Simulation summary

Calculations on CsRbLiGaH6 [P3m1] with RPA@r2SCAN yield an energy of formation of -0.23 eV/atom.